Simulation summary

* rock salt AlN with Y on 4.17% of the cation sites, stress-free, one quasi-random Al46Y2N48 cell: HSE06 on r²SCAN+rVV10 geometries (remark: not checked against measurements) highest filled level relative to the wurtzite phase's (aligned at the anions) 0.90 eV, lowest empty level relative to the wurtzite phase's (aligned at the anions) 0.78 eV
* Ru(101̄1) with adsorbed CH₃CH(CH₃)C(CH₃)CH₃: optB88-vdW//rev-vdW-DF2 (remark: the same calculation in rev-vdW-DF2 missed its lab check) formation energy (against CH4(g) and H2(g)) 2.99 eV
* single Bi atom adsorbed on a suspended 2H-MoSe₂ monolayer: dielectric-dependent range-separated hybrid r²SCAN most stable charge with Fermi level in mid gap 0.00 e, highest stable charge 1 e, lowest stable charge 0.00 e
* reaction [Cr(OH)(H₂O)₅]²⁺ ⇌ [Cr(OH)₂(H₂O)₄]⁺ + H⁺ in aqueous solution: ωB97M-V/SMD//B3LYP-D4 with 12 explicit outer waters (remark: this method missed its lab check; the method's mean absolute error on like measurements is 1.6 log units) pKa at 25 °C 4.7, standard Gibbs energy of reaction at 25 °C 27.0 kJ/mol